| compound | symmetry | case | functional | remark | result |
|---|---|---|---|---|---|
| niobium phosphide | I4₁md | free-standing (112) slab, 0.66 nm thick,, 6-atomic-layer slab, asymmetrically terminated, topmost layer Nb | PBEsol on rescaled r2SCAN geometries | this method missed its lab check on elements' work functions | electron work function W, mean of the top and bottom sides 4.20 eV |
| PtAl | P213 | free-standing 0.56 nm thick (111) film, 8 atomic layers, unlike faces with the top one Pt-terminated and cut 0.87 Å above the next Al layer | PBEsol on rescaled r2SCAN geometries | this method missed its lab check on elements' work functions | electron work function W, mean of the top and bottom sides 4.78 eV |
| BH adsorbed on Ir(211) | - | slab cell with a surface area of 1.09 nm² | rev-vdW-DF2 | - | eΦ at an adsorbate coverage of 11.0 per nm² 5.70 eV; mean net charge per adsorbate from Bader analysis, coverage 11.0 per nm² 0.24 e; eΦ at an adsorbate coverage of 16.4 per nm² 5.23 eV; mean net charge per adsorbate from Bader analysis, coverage 16.4 per nm² 0.24 e; eΦ at an adsorbate coverage of 18.3 per nm² 5.08 eV; mean net charge per adsorbate from Bader analysis, coverage 18.3 per nm² 0.22 e |
| Al | Fm-3m | free-standing 0.69 nm thick (111) film, 3 atomic layers, with 7.3 Cl atoms/nm² adsorbed in an ordered layer on the top face | r2SCAN | this method missed its lab check on elements' work functions; partly reconstructed from the ideal cut | electron work function W, mean of the top and bottom sides 4.37 eV |
| lone Co atom on a free-standing graphene membrane with a divacancy, 4 of its perimeter carbon atoms being replaced by N | - | as-landed position, N_sheet = 70 with PBC | r2SCAN+rVV10 | - | adatom-side work function 4.19 eV |
| pseudomorphic Ru/Cu(100) | - | 2 ML | r2SCAN+rVV10 | - | electron work function 5.01 eV; nearest-neighbour distance between first-layer atoms and substrate Cu atoms 2.65 Å; average Bader charge of the first-layer atoms 0.02 e; absolute Hirshfeld spin moment per atom of the top layer 0.13 μ_B; d-band center (εd) of the topmost layer relative to EF -1.72 eV |
| adlayer of ScCp on Sc/Si-terminated ScSi(010) (axes c < a < b) | - | slab cell with a surface area of 1.16 nm² | rev-vdW-DF2 | - | eΦ at an adsorbate coverage of 0.9 per nm² 3.02 eV; mean net charge per adsorbate from Bader analysis, coverage 0.9 per nm² 0.05 e; eΦ at an adsorbate coverage of 3.4 per nm² 2.85 eV; eΦ at an adsorbate coverage of 4.3 per nm² 2.91 eV |
| CO-covered Mo/Si-terminated tetragonal MoSi₂(110) | - | slab cell with a surface area of 1.25 nm² | rev-vdW-DF2 | - | eΦ at an adsorbate coverage of 0.8 per nm² 4.74 eV; mean net charge per adsorbate from Bader analysis, coverage 0.8 per nm² -0.36 e; eΦ at an adsorbate coverage of 2.4 per nm² 5.21 eV; mean net charge per adsorbate from Bader analysis, coverage 2.4 per nm² -0.34 e; eΦ at an adsorbate coverage of 5.6 per nm² 5.86 eV; mean net charge per adsorbate from Bader analysis, coverage 5.6 per nm² -0.32 e |
| pseudomorphically strained Ir thin film on an adsorbate-free W-terminated WC(0001) substrate | - | 1 monolayer | r2SCAN+rVV10 | - | electron work function 4.30 eV; nearest-neighbour distance between first-layer atoms and substrate W atoms 2.63 Å; average Bader charge of the first-layer atoms -0.54 e; absolute Hirshfeld spin moment per atom of the top layer 0.00 μ_B; d-band center (εd) of the topmost layer relative to EF -2.21 eV |
| pseudomorphic Zr film on monolayer MoS₂ | - | 1 monolayer | r2SCAN+rVV10 | - | electron work function 4.04 eV; nearest-neighbour distance between first-layer atoms and substrate S atoms 2.52 Å; average Bader charge of the first-layer atoms 0.71 e; absolute Hirshfeld spin moment per atom of the top layer 0.91 μ_B; d-band center (εd) of the topmost layer relative to EF 1.24 eV |
| pseudomorphic Cu/Ni(111) | - | 2 ML | r2SCAN+rVV10 | the program warned about an electronic state | electron work function 5.05 eV; nearest-neighbour distance between first-layer atoms and substrate Ni atoms 2.50 Å; average Bader charge of the first-layer atoms 0.03 e; absolute Hirshfeld spin moment per atom of the top layer 0.00 μ_B; d-band center (εd) of the topmost layer relative to EF -2.71 eV |
| adlayer of NiCp on Ni/Si-terminated NiSi(111) | - | slab cell with a surface area of 1.16 nm² | rev-vdW-DF2 | - | eΦ at an adsorbate coverage of 0.9 per nm² 4.37 eV; mean net charge per adsorbate from Bader analysis, coverage 0.9 per nm² -0.25 e; eΦ at an adsorbate coverage of 1.7 per nm² 4.14 eV; mean net charge per adsorbate from Bader analysis, coverage 1.7 per nm² -0.30 e; eΦ at an adsorbate coverage of 2.6 per nm² 4.07 eV; mean net charge per adsorbate from Bader analysis, coverage 2.6 per nm² -0.33 e |